DFT results

We ran r2SCAN+rVV10 on Ir/Ag(111) (single adatom, 1.5% biaxial tensile strain) (remark: the saddle is unconfirmed; functionals disagree on its spin) and found that its distance to the nearest Ag atom (at the easiest hop's saddle) is 2.58 Å, its height above the clean surface's outermost atom (at the easiest hop's saddle) is 1.83 Å, its Bader charge (at the easiest hop's saddle) is -0.27 e and its magnitude of its Hirshfeld spin moment (at the easiest hop's saddle) is 1.62 μB.